Within HSE03, S substituting for O (6-fold site) in orthorhombic La2CoO4 (Cmce) (1 in 16) (remark: doubtful) is found to have a net spin magnetic moment per cell of 8 μ_B.

Within DFT-LDA, a neutral H vacancy in CaH2O2 (P-3m1) (45-atom cell) is found to have a net spin magnetic moment per cell of 1 μ_B and a largest on-site spin moment of 0.868 μ_B.

Within HSE06+D3(BJ), a neutral V-on-W antisite (site 2 of 2) in WVS2Se2 (Pm) (24-atom cell) is found to have a net spin magnetic moment per cell of 4.996 μ_B and a largest on-site spin moment of 1.133 μ_B.

An As-on-O substitution (site 2 of 2) in beta-BeH2O2 (1/16 substitution) was studied in AM05, where its net spin magnetic moment per cell equals 1 μ_B.

A Rb-on-Ba substitution (5-fold site) in Ba2YO3F (P4/nmm) (1/8 substitution) was studied in DFT-LDA (remark: doubtful: the moment doesn't fit the electron count, so bands are partly filled on this k-mesh), where its net spin magnetic moment per cell equals 0.894 μ_B and its largest on-site spin moment equals 0.171 μ_B.

Within r2SCAN meta-GGA, a Te-on-I substitution (site 3 of 3) in CuInBrI3 (P1) (1/15 substitution) is found to have a net spin magnetic moment per cell of 1 μ_B and a largest on-site spin moment of 0.314 μ_B.

Within DFT (PBEsol), a Bi-on-Te substitution in K2SnSeTe (P2_1/m) (25% Bi doping) (remark: doubtful) is found to have a net spin magnetic moment per cell of 0.485 μ_B and a largest on-site spin moment of 0.058 μ_B.

Within r2SCAN meta-GGA, a Mn-on-Fe substitution in Na3FeF6 (P2_1/c) (1/4 substitution) is found to have a net spin magnetic moment per cell of 19 μ_B and a largest on-site spin moment of 4.168 μ_B.

Within r2SCAN meta-GGA, a neutral Cu interstitial in CsBiO2 (C2/c) (32 atoms per supercell) is found to have a net spin magnetic moment per cell of 1 μ_B and a largest on-site spin moment of 0.192 μ_B.

Within DFT (PBEsol), a P-on-O substitution (next to 1 Te) in Bi6TeO12 (R-3) (1/24 substitution) is found to have a net spin magnetic moment per cell of 1 μ_B and a largest on-site spin moment of 0.381 μ_B.

A Ga-on-Al substitution in ZnCrAlS4 (Imma) (1/4 substitution) was studied in DFT-LDA, where its net spin magnetic moment per cell equals 12 μ_B and its largest on-site spin moment equals 2.813 μ_B.

Within r2SCAN meta-GGA, a neutral Na vacancy in NaLi4NBr2 (R-3m) (32-atom cell) (remark: doubtful: the moment doesn't fit the electron count, so bands are partly filled on this k-mesh) is found to have a net spin magnetic moment per cell of 0.778 μ_B and a largest on-site spin moment of 0.188 μ_B.